With GGA-PBEsol, we obtain for tetragonal tin platinum sulfide (SnPtS$_4$) (P$\bar{4}$m2) a computed minimum direct band gap of 1.582 eV. Calculations on orthorhombic NaGaSTe (Ima2) (4.5 GPa) with HSE06 hybrid DFT yield a computed minimum direct band gap of 2.039 eV and a hole conductivity effective mass (directional harmonic mean) of 0.652 m_0. With DD-RSH-CAM, we obtain for monoclinic lanthanum bismuth oxide (LaBiO$_3$) (C2/m) a computed minimum direct band gap of 4.612 eV. Calculations on rhombohedral Bi2Se3 (R-3m) (+1% uniaxial strain along [11-20]) with PET-OMat-S+D3(BJ) (machine-learned potential) yield an energy difference ΔE with respect to the unstrained lattice of 0.505 meV atom⁻¹ and a uniaxial stress (tension positive) of 0.557 GPa. Calculations on rhombohedral nickel thallium selenide (Ni$_3$Tl$_2$Se$_2$) (R$\bar{3}$m) with rev-vdW-DF2 yield a volume of 18.3 Å³/atom. Calculations on tetragonal intermetallic RuPt$_6$Ni (P4/mmm) (lattice parameters set to RuIr$_6$Ni values) with LDA (VWN) (remark: doubtful) yield a maximum local spin moment of 0.000 μ_B. With GLLB-SC, we obtain for cubic barium tin titanium oxide (Ba$_2$SnTiO$_6$) (Fm$\bar{3}$m) (-4.5% uniaxial deformation along [110]) a computed band-gap energy of 5.26 eV. Calculations on MgZnTe2 (P3m1) with EV93 yield a computed minimum direct band gap of 1.992 eV. Calculations on orthorhombic intermetallic Cu$_2$AuSn (Cmmm) (lattice parameters set to Cu$_2$InSn values) with LDA (VWN) yield a DOS within ~0.2 eV of E$_F$ of 0.363 states/eV per atom. Calculations on Ge2Bi2Te5 (Cm) with HSE06 hybrid DFT yield a volume of 33.0 Å³/atom. With HSE06 hybrid DFT, we obtain for trigonal Cd$_2$Hg$_2$Se$_3$Te (P3m1) a computed minimum direct band gap of 0.202 eV. With r2SCAN+rVV10+SOC, we obtain for monoclinic Mg$_4$Ag$_2$Au$_4$InPb (P2/m) (remark: doubtful: it includes the strain energy of another functional's geometry) a formation energy of -0.33 eV/atom. Calculations on triclinic hafnium zirconium tin sulfide (Hf$_2$ZrSnS$_8$) (P1) (Cm-ordered) with r2SCAN+D3(BJ) yield a volume of 22.6 Å³/atom. Calculations on rhombohedral In$_6$AlN$_5$Sb$_2$ (R3m) with r2SCAN meta-GGA yield a theoretical density of 6.266 g/cm3, a mean distance to the closest neighbouring atom of 2.217 Å, an a-axis lattice constant of 3.388 Å, a c of 82.33 Å and a mean distance d$_{avg}$ of the 4 nearest atoms from the N site of 2.122 Å. Calculations on NaYbO2 (R-3m) with r2SCAN+rVV10 yield a conduction-band effective mass of 0.40 m_0. With GGA-PBEsol, we obtain for rhombohedral In$_2$Ga$_5$As$_5$Sb$_2$ (R3m) a volume of 26.0 Å³/atom.